Calculated properties

With rev-vdW-DF2, we obtain for the band of the symmetric C-H stretch of CH2 bonded to C and N (2 modes per cell) at the reacting site before the step O-H* + O-SiH2(NEt2)* → (O)2SiH2* + HNEt2 (earlier: SiH2(NEt2)2 binds at O-H and loses NEt2 as HNEt2) on amorphous InGaZnO4 surface carrying 6.9 × 10¹⁴ OH/cm² (1.2 nm² cell) (remark: one small patch, and a learned potential made the glass) a ⟨d⟩ of the stretching bonds of 1.106 Å.
Calculations on the band of the Zr-O stretch of O bonded to Hf and Zr (mixed with the Zr-N stretch of N bonded to two C and Zr; Hf-O stretch of OH bonded to Hf and Zr; one mode per cell) at the reacting site after the step Hf-O-H* + Zr(NMe2)4 → Hf-O-Zr(NMe2)3* + HNMe2 (earlier: HfCl4 binds at O-H and loses Cl as HCl, then H2O replaces the grafted group's Cl with OH, releasing HCl (three times)) on alpha-cristobalite SiO2 (101) surface carrying 4.9 × 10¹⁴ single silanols/cm² (1.6 nm² cell) with r2SCAN+rVV10 (remark: the product may have lower forms) yield a ⟨d⟩ of the stretching bonds of 2.027 Å and an interatomic force constant along the bond axis, from the Cartesian Hessian of 11.9 eV/Å².
Calculations on the band of the antisymmetric Hf-N stretch of N bonded to two C and Hf (mixed with the rock of CH3 bonded to N; one mode per cell) at the reacting site after the step N-H* + Hf(NMe2)4 → N-Hf(NMe2)3* + HNMe2 on (10-10) face of beta-Si3N4 carrying 4.5 NH2 sites and 4.5 NH sites per nm² (1.3 nm² cell) with DFT (PBEsol) (remark: the product may have lower forms) yield a ⟨d⟩ of the stretching bonds of 2.075 Å.
Calculations on the band of the Si-H stretch of SiH bonded to three Rh (one mode per cell) at the reacting site after the step SiH2Cl* → SiH2* + Cl* (earlier: SiH2Cl2 dissociates at its bond to Cl) on clean Rh(111) surface (1.0 nm² cell) with r2SCAN+rVV10 (remark: the product may have lower forms) yield a ⟨d⟩ of the stretching bonds of 1.491 Å and an interatomic force constant along the bond axis, from the Cartesian Hessian of 16.5 eV/Å².
Calculations on the band of the Cu-O stretch of O bonded to three Cu and Hf (mixed with the antisymmetric Hf-O stretch of O bonded to three Cu and Hf; the lower in wavenumber of 2 such; one mode per cell) at the reacting site after the step HfCl4 → HfCl3* + Cl* on bare (111) surface of Cu2O (1.2 nm² cell) with r2SCAN+rVV10 (remark: another termination may be more stable; the product may have lower forms) yield a ⟨d⟩ of the stretching bonds of 1.907 Å, an interatomic force constant along the bond axis, from the Cartesian Hessian of 7.7 eV/Å² and a portion of the band attributable to the stated motion of 51 %.
Calculations on the band of the O-H stretch of hydrogen-bonded OH bonded to two Al (the higher in wavenumber of 2 such; one mode per cell) at the reacting site after the step O-H* + SiPh(OMe)3 → O-SiPh(OMe)2* + MeOH on hydroxyl-terminated α-Al2O3(0001) (15.3 μ-OH/nm²) (1.4 nm² cell) with DFT (PBEsol) (remark: the product may have lower forms) yield a ⟨d⟩ of the stretching bonds of 0.976 Å.
Calculations on the band of the C-H stretch of CH3 bonded to N (the highest in wavenumber of 4 such; 2 modes per cell) at the reacting site after the step Ti(NMe2)4 → Ti(NMe2)3* + NMe2* on clean Ru(0001) surface (1.0 nm² cell) with rev-vdW-DF2 (remark: the product may have lower forms) yield a ⟨d⟩ of the stretching bonds of 1.098 Å.
Calculations on the band of the Sn-Cl stretch of Cl bonded to Sn (one mode per cell) at the reacting site after the step HfCl4 → HfCl3* + Cl* on bare SnO2(110) in the rutile structure (1.3 nm² cell) with r2SCAN+rVV10 (remark: the product may have lower forms) yield a ⟨d⟩ of the stretching bonds of 2.356 Å and an interatomic force constant along the bond axis, from the Cartesian Hessian of 10.2 eV/Å².
Calculations on the band of the Si-O stretch of O bonded to Hf and Si (mixed with the Hf-O stretch of O bonded to Hf and Si; one mode per cell) at the reacting site before the step O-H* + O-HfCl3* → (O)2HfCl2* + HCl (earlier: HfCl4 binds at O-H and loses Cl as HCl) on silicon (100)-(2×1) surface with one OH group and one hydrogen atom per dimer and the groups lined up on one side of the row (1.2 nm² cell) with rev-vdW-DF2 yield a ⟨d⟩ of the stretching bonds of 1.668 Å.
With r2SCAN+rVV10, we obtain for the band of the symmetric W-O stretch of O bonded to three W (one mode per cell) at the reacting site after the step MoO2Cl2 → MoOCl2* + O* on clean W(110) surface (1.1 nm² cell) (remark: the product may have lower forms) a ⟨d⟩ of the stretching bonds of 2.036 Å and an interatomic force constant along the bond axis, from the Cartesian Hessian of 9.6 eV/Å².
With r2SCAN+rVV10, we obtain for the band of the antisymmetric Mo-O stretch of O bonded to Mo (one mode per cell) at the reacting site after the step O-H* + MoO2Cl2 → O-MoO2Cl* + HCl on GaAs(110), with one OH on each top Ga and one H on each top As (1.4 nm² cell) (remark: the product may have lower forms) a ⟨d⟩ of the stretching bonds of 1.704 Å and an interatomic force constant along the bond axis, from the Cartesian Hessian of 45.5 eV/Å².
With DFT (PBEsol), we obtain for the band of the antisymmetric N-H stretch of weakly hydrogen-bonded NH2 bonded to two Mo (one mode per cell) at the reacting site after the step NH3 → NH2* + H* (NH3 dissociates at a bond to H) on Mo(110) with O occupying threefold hollows at half-monolayer coverage, (2×1) (1.1 nm² cell) (remark: the product may have lower forms) a ⟨d⟩ of the stretching bonds of 1.030 Å.
Calculations on the band of the O-H stretch of OH bonded to two Hf (one mode per cell) at the reacting site before the step O-H* + HfCl4 → O-HfCl3* + HCl on amorphous HfO2 surface carrying 6.7 × 10¹⁴ OH/cm² (1.2 nm² cell) with r2SCAN+rVV10 (remark: one small patch, and a learned potential made the glass) yield a ⟨d⟩ of the stretching bonds of 0.961 Å and an interatomic force constant along the bond axis, from the Cartesian Hessian of 49.7 eV/Å².
Calculations on the band of the antisymmetric Cu-O stretch of O bonded to three Cu (2 modes per cell) at the reacting site after the step RuO4 → RuO3* + O* on clean Cu(111) surface (0.9 nm² cell) with r2SCAN+rVV10 (remark: the product may have lower forms) yield a ⟨d⟩ of the stretching bonds of 1.868 Å and an interatomic force constant along the bond axis, from the Cartesian Hessian of 9.4 eV/Å².
Calculations on the band of the symmetric C-H stretch of CH3 bonded to Ir (one mode per cell) at the reacting site after the step Pt(MeCp)Me3 → Pt(MeCp)Me2* + Me* on clean Ir(111) surface (1.0 nm² cell) with DFT (PBEsol) (remark: other bonds also changed, which the equation doesn't show; the product may have lower forms) yield a ⟨d⟩ of the stretching bonds of 1.103 Å.